Cr3Co5 (space group Cmmm, orthorhombic) | r2SCAN (remark: doubtful) | ΔEf: 0.15 eV/atom
Sc4Ga5Al (space group P4/m), neutral Ga vacancy (4-fold site), 30-atom cell, from the pure elements | SevenNet-l3i5 (machine-learned potential) | E_form: 1.80 eV
Ti2CSb (space group P6_3/mmc, hexagonal) | LDA (remark: doubtful: it includes the strain energy of another functional's geometry) | ΔEf: -0.77 eV/atom
In3Ga4As7 (space group R3, rhombohedral), neutral V_As defect (site 2 of 3), 28 atoms per supercell, pure elements as reference | HSE06 (remark: doubtful: it includes the strain energy of another functional's geometry) | E_form: 3.98 eV
SrAg2GaS4 (space group I-42m, tetragonal) | r2SCAN | DOS within ~0.2 eV of EF: 0.352 states/eV per atom
CdHgZn2Te4 (space group Pmm2, orthorhombic), Mg_Zn defect, substituted fraction x = 1/8 | HSE06 (remark: doubtful: it includes the strain energy of another functional's geometry) | energy of substitution: -0.85 eV
Ag7Cu2 (space group R-3, rhombohedral) | r2SCAN | volume per atom: 16.1 Å3/atom
Ba2CP2Br2 (space group C2/m) | PET-MAD-S 1.6 (machine-learned potential) | volume per atom: 33.7 Å3/atom